DFT results

Task: estimate the PET-OMAD, anharmonic (SCPH), static frequency at 300 K (on a structure that the potential relaxed and DFT didn't) result for cubic CsSnBr3 [Pm-3m] (temperature: 300).
Answer: static frequency of the lowest optical mode at Γ at 300 K by SCPH in a learned potential 29 cm⁻¹

Task: estimate the PET-OMAD, anharmonic (SCPH), static frequency at 300 K (on a structure that the potential relaxed and DFT didn't) result for KCaBr3 [R-3c] (temperature: 300).
Answer: static frequency of the lowest optical mode at Γ at 300 K by SCPH in a learned potential -3 cm⁻¹

Q: What does PET-MAD, anharmonic (SCPH), static frequency at 300 K (on a structure that the potential relaxed and DFT didn't) give for TlAcF6 [R-3] (temperature: 300)?
A: The static frequency of the lowest optical mode at Γ at 300 K by SCPH in a learned potential is 87 cm⁻¹.